{"formula": "BaNiSe3", "sg": "P63/mmc", "xc": "DFT (LDA)", "DOS within ~0.2 eV of E_F [states/eV per atom]": 0.789}
{"formula": "F", "sg": "P63/m", "case": "at 1 GPa", "xc": "rVV10", "volume [Å^3/atom]": 14.3}
{"formula": "YSH", "sg": "P63/mmc", "xc": "DFT-HSE06", "lowest optical-branch frequency at the BZ center (negative for an imaginary mode) [cm⁻¹]": 127.4}
{"formula": "WV2", "sg": "I41/amd", "xc": "DFT-r2SCAN", "calculated band gap E_g [eV]": 0.00}
{"formula": "In3P2Sb", "sg": "Imm2", "xc": "DFT-PBEsol", "Voigt–Reuss–Hill shear modulus [GPa]": 27.45, "Hill-averaged Young's modulus [GPa]": 70.95, "Voigt-Reuss-Hill Poisson ratio ν_VRH": 0.292, "estimated Vickers hardness (empirical correlation) [GPa]": 4.145, "polycrystalline longitudinal sound velocity [km s⁻¹]": 4.244, "transverse wave speed c_T in a polycrystalline solid [km s⁻¹]": 2.300}
{"formula": "NbWCN", "sg": "Pm", "xc": "DFT-HSE06", "calculated band gap E_g [eV]": 0.00}
{"formula": "Pb4SnS3Se2", "sg": "Imm2", "xc": "DFT-PBEsol", "lowest optical-branch frequency at the BZ center (negative for an imaginary mode) [cm⁻¹]": -82.55}
{"formula": "Hg4SSe2Te", "sg": "C2/m", "case": "lattice parameters set to Sn4SSe2Te values", "xc": "DFT-PBEsol", "remark": "without LO-TO splitting", "highest Γ-point phonon frequency [cm⁻¹]": 161}
{"formula": "Mo2Al", "sg": "Cmcm", "xc": "DFT-PBEsol", "polycrystalline longitudinal sound velocity [km s⁻¹]": 6.304, "transverse wave speed c_T in a polycrystalline solid [km s⁻¹]": 3.147, "elastic Debye temperature θ_D [K]": 425.0}
{"formula": "VCrRu2", "sg": "P4/mmm", "xc": "DFT-r2SCAN", "volume [Å^3/atom]": 13.4}
{"formula": "ScIn2AlN4", "sg": "Amm2", "xc": "PET-MAD-S 1.6 (machine-learned potential)", "lowest optical-branch frequency at the BZ center (negative for an imaginary mode) [cm⁻¹]": 90.63, "average κ_L at 300 K [W/m·K]": 59.17, "isotopically pure lattice thermal conductivity κ_pure at 300 K, averaged over x, y and z [W/m·K]": 59.54}
{"formula": "PbCaF4", "sg": "I41/amd", "xc": "DFT-PBEsol", "elastic stiffness c13 [GPa]": 51.78, "elastic stiffness c33 [GPa]": 126.8, "elastic stiffness c44 [GPa]": 25.38, "Voigt-Reuss-Hill Poisson ratio ν_VRH": 0.335, "polycrystalline longitudinal sound velocity [km s⁻¹]": 4.501, "transverse wave speed c_T in a polycrystalline solid [km s⁻¹]": 2.242}
{"formula": "AuLi3", "sg": "Pm-3m", "xc": "RPA@PBEsol", "remark": "doubtful: it includes the strain energy of another functional's geometry", "ΔH_f [eV per atom]": -0.32}
{"formula": "Cs3NaAuI2Cl", "sg": "Pm", "xc": "DFT-HSE06", "calculated band gap E_g [eV]": 3.86}
{"formula": "Na2LaInTe4", "sg": "P2/m", "xc": "M05-2X", "calculated smallest valence-to-conduction band gap at the same k-point [eV]": 2.911}
{"formula": "Ti3NbAl2Ru6", "sg": "C2/m", "xc": "DFT-PBEsol", "K_0 [GPa]": 235}